compound & symmetry & system & theory & remark & result \\
\hline
Mg2CdZn5O8 & No. 160 & neutral Mg_{Zn} defect (site 2 of 5), 48-atom cell, from the pure elements & LDA & doubtful: it includes the strain energy of another functional's geometry & energy of formation -2.15 eV \\
TaCo6Ge6 & No. 191 & - & PET-OMat-S (machine-learned potential) & without LO-TO splitting & ω_max(Γ) 367 cm⁻¹ \\
Mg4Ag5Sn(110) surface & No. 123 & 9.6 Å film & PBEsol & - & surface energy 0.79 J m-2 \\
Mn2Ge(001) surface & No. 139 & 12.3 Å film & LDA & - & maximum spin magnetic moment on a single atom 4.085 Bohr magnetons \\
In7N2PAs4 & No. 44 & neutral P_{i} defect, 28-atom cell, from the pure elements & PBEsol & - & energy of formation 0.61 eV \\
Al3B2As5(100) surface & No. 44 & 5.6 Å film & PET-OMat-S+D3(BJ) (machine-learned potential) & - & surface energy 1.03 J m-2 \\
La2PtPdP2 & No. 187 & neutral H_{i} defect, 24-atom cell & vdW-DF3-opt1 & - & density of states within about 0.4 eV of the Fermi energy 0.318 states/eV per atom \\
BaAl2S2Se2 & No. 66 & - & PET-OMAD-S+D3(BJ) (machine-learned potential) & - & E_f -1.41 eV atom⁻¹ \\